{"formula": "(001)-oriented monoclinic Zr2In surface", "sg": "C2/m, #12", "case": "slab thickness = 13.8 Å", "xc": "HSE03", "remark": "doubtful: it includes the strain energy of another functional's geometry", "E_surf [J/m^2]": 1.5}
{"formula": "(001)-oriented orthorhombic Nb2B3 surface", "sg": "Cmcm, #63", "case": "slab thickness = 9.3 Å", "xc": "GGA-PBEsol", "E_surf [J/m^2]": 3.4}
{"formula": "(10-10)-oriented trigonal CsKNa2Te2 surface", "sg": "P-3m1, #164", "case": "slab thickness = 18.5 Å", "xc": "SCAN", "remark": "doubtful: it includes the strain energy of another functional's geometry", "E_surf [J/m^2]": 0.5}
{"formula": "(101)-oriented tetragonal Al8Si surface", "sg": "I4/mmm, #139", "case": "slab thickness = 3.6 Å", "xc": "GGA-PBEsol", "E_surf [J/m^2]": 1.2}
{"formula": "(110)-oriented LiFeSi2O6 pyroxene surface", "sg": "C2/c, #15", "case": "slab thickness = 12.6 Å", "xc": "GGA-PBEsol", "remark": "not the ground state", "E_surf [J/m^2]": 0.6}
{"formula": "(10-10)-oriented trigonal Mg2MnPd3 surface", "sg": "P-3m1, #164", "case": "slab thickness = 11.4 Å", "xc": "SevenNet-l3i5 (machine-learned potential)", "remark": "not the ground state", "E_surf [J/m^2]": 1.3}
{"formula": "(101)-oriented tetragonal La2Pt2Au surface", "sg": "P4/mbm, #127", "case": "slab thickness = 12.1 Å", "xc": "GGA-PBEsol", "E_surf [J/m^2]": 1.2}
{"formula": "(110)-oriented cubic Cs2ScAgF6 surface", "sg": "Fm-3m, #225", "case": "slab thickness = 6.3 Å", "xc": "PET-MAD-S 1.6 (machine-learned potential)", "E_surf [J/m^2]": 0.4}
{"formula": "(110)-oriented tetragonal MgWRh2 surface", "sg": "P4/mmm, #123", "case": "slab thickness = 4.0 Å", "xc": "DFT-LDA", "E_surf [J/m^2]": 2.6}
{"formula": "(11-20)-oriented rhombohedral Ba4N2HBr surface", "sg": "R-3m, #166", "case": "slab thickness = 10.0 Å", "xc": "TM", "remark": "doubtful: it includes the strain energy of another functional's geometry", "E_surf [J/m^2]": 0.6}
{"formula": "(0001)-oriented α-quartz SiO2 surface", "sg": "P3221, #154", "case": "slab thickness = 5.5 Å", "xc": "r²SCAN", "E_surf [J/m^2]": 2.6, "experiment": "SiO2 (quartz, P3121): mean surface energy 0.78 J/m² (powder)"}
{"formula": "(110)-oriented orthorhombic La4SbSe2S surface", "sg": "Imma, #74", "case": "slab thickness = 15.2 Å", "xc": "HISS", "remark": "doubtful: it includes the strain energy of another functional's geometry", "E_surf [J/m^2]": 0.5}